First-principles data

Calculations on Ba$_2$Cu$_2$Al in R$\bar{3}$m with r2SCAN yield a density of 4.56 g/cm³, an energy above competing phases of 0 meV/atom, a cohesive energy of 3.27 eV/atom and a states at Fermi level of 0.52 per eV per atom.

With PBE0, we obtain for Mg2GeO4 in Fd-3m a formation energy of -2.43 eV per atom.

Calculations on the TaPt$_3$ (100) surface in Pmmn with r2SCAN yield a surface energy of 2.00 J/m².

With r2SCAN+rVV10, we obtain for SrSbO$_2$Cl in Cmcm a bulk modulus of 59 GPa.

With LDA, we obtain for the (021) surface of Zr5N6 in C2/m a surface energy of 1.93 J/m².

With r2SCAN, we obtain for HfZr2 in Cmcm a volume of 23.1 Å³ per atom.

Calculations on Tl$_2$SeS in Fmmm with r2SCAN yield a volume of 28.1 Å³ per atom.

Calculations on Ni2CuIn in Fm-3m with RPA on RPBE's orbitals, for r2SCAN's lowest face yield a surface energy by the RPA of 1.64 J/m².

With HSE06, we obtain for Cs(NO$_3$)$_2$ in C2/c a computed least direct gap of 0.24 eV.

Measurements on ZrO2 (phase not stated) find a bulk modulus of 212 GPa. With r2SCAN, we obtain for ZrO$_2$ (zirconia) in P4$_2$/nmc a bulk modulus of 188 GPa.

When NaBiO3 (R-3) is measured, the band gap is 2.53 eV. With optB86b-vdW, we obtain for ilmenite-type sodium bismuthate a computed band gap of 1.17 eV.

With r2SCAN, we obtain for Rb$_2$CeTe$_3$O$_{12}$ in R$\bar{3}$m a volume of 16.2 Å³ per atom.

Calculations on RuZn15Sn16Sb32 in P-4 with PBEsol yield a density of 5.76 g/cm³, an energy above competing phases of 40 meV/atom and a states at Fermi level of 0.09 per eV per atom.

Calculations on Ag$_2$CdGeTeSe$_3$ in P1 with an optimally tuned hybrid (PBE-based) yield a tuned share of exact exchange at short range of 30.0 % and a spread of the Wannier function that it's tuned on of 2.58 Å².

With r2SCAN, we obtain for the (110) surface of Na2Te2O5 in C2/c (remark: perhaps lowered by a distortion) a surface energy of 0.28 J/m².

With r2SCAN+rVV10, we obtain for Rb$_2$HgO$_2$ in I4/mmm a formation energy of -1.19 eV per atom.

With HSE06, we obtain for RbInO in C2/m a computed band gap of 1.17 eV.

Calculations on Ti$_3$VMo in P2$_1$/m with r2SCAN yield a bulk modulus of 128 GPa.

Calculations on LuGaO3 in P63cm with derived from a search for surface states (r2SCAN) yield a share of the crystal's semilocal gap that the face keeps of 95 %.

With HSE06, we obtain for Y4Al2O9 in P21/c a computed band gap of 6.03 eV.

Calculations on the Ba$_3$La$_4$O$_9$ (20$\bar{3}$) surface in Cc with r2SCAN yield a surface energy of 0.78 J/m².

Calculations on the BaAl$_5$ (20$\bar{2}$1) surface in P6/mmm with PBEsol yield a surface energy of 0.86 J/m².

Calculations on CsBiTe$_2$ in R$\bar{3}$m with r2SCAN yield a bulk modulus of 27 GPa.

With the study of doping limits (r2SCAN+rVV10, against HSE06's band edges), we obtain for CsAuSiS$_3$ in C2/m a n-type doping limit below the conduction-band bottom of 0.726 eV.

With r2SCAN+rVV10, we obtain for ScBe$_3$As$_3$ in R$\bar{3}$ a shear modulus of 60 GPa and a Young's modulus of 144 GPa.

Calculations on the (110) surface of Mn3Ru in Cmcm with r2SCAN yield a surface energy of 2.29 J/m².

With DD-r2SCANH with spin-orbit coupling, we obtain for zinc-blende magnesium selenide in F$\bar{4}$3m an excess of the least direct gap over the band gap by DD-r2SCANH of 0.00 eV.

Calculations on Ga$_4$SiC$_4$ in P6$_3$mc with HSE06 yield a magnetic moment of 0.00 μB per atom.

With r2SCAN+rVV10, we obtain for the BaCaBi$_3$ (210) surface in Pnna a surface energy of 0.53 J/m².

With r2SCAN+rVV10, we obtain for Zr$_2$NiAs$_2$ in P6$_3$/mmc a volume of 17.4 Å³ per atom.

With r2SCAN+rVV10, we obtain for CuTaS$_3$ in Pnma a formation energy of -0.92 eV per atom.

With r2SCAN, we obtain for Pd7In in Fm-3m a density of 11.59 g/cm³, an energy above competing phases of 13 meV/atom, a cohesive energy of 4.13 eV/atom and a states at Fermi level of 1.35 per eV per atom.